GeC3Si12 in Pm | PBE (remark: doubtful: it includes the strain energy of another functional's geometry) | energy of mixing from GeSi3 and CSi3 in the R3m structure 64.22 meV/atom